Computed values

crystal; space group; case; theory; remark; log10 of the bromine solubility (atoms per host atom) at 100 °C; log10 of the bromine solubility (atoms per host atom) at 400 °C; log10 of the bromine solubility (atoms per host atom) at 800 °C
copper dialuminide (CuAl2); I4/mcm, No. 140; Br(i) center, p(HBr) = p(H2) = 1 bar, assuming no compound formation; PBEsol on rescaled r2SCAN geometries; "not checked against measurements; the small cell strains the interstitial, raising its energy"; -44.4; -27.1; -19.0
iridium (Ir); Fm-3m, No. 225; Br bound to a monovacancy, equilibrium vacancies, 1 bar Br2, compound formation excluded; r²SCAN; not checked against measurements; -69.2; -39.8; -26.1
wolfram (W); Im-3m, No. 229; Br(i) center, p(HBr) = p(H2) = 1 bar, assuming no compound formation; PBEsol on rescaled r2SCAN geometries; "not checked against measurements; the small cell strains the interstitial, raising its energy"; -156.2; -88.7; -57.3